Computed values

Within r2SCAN meta-GGA, tetragonal La₂RhPt₃Sn₄ (space group #115) is found to have a states at the Fermi level of 0.56 per eV per atom.
monoclinic La₂FeCo₃ (space group #8) was studied in r2SCAN meta-GGA, where its states at the Fermi level equals 0.61 per eV per atom.